Simulation summary

Task: estimate the PBE+D3(BJ) result for InGaSSe (P3m1).
Answer: lattice parameter along the a axis 3.817 angstrom, c-axis lattice parameter 15.95 angstrom, volumetric mass density 4.878 g/cc and mean NN distance 2.505 angstrom

Q: What does PBEsol give for PZT 50/50 (P4/mmm)?
A: The lattice parameter along the a axis is 4.048 angstrom, the c-axis lattice parameter is 8.020 angstrom, the volumetric mass density is 8.205 g/cc and the mean NN distance is 2.140 angstrom.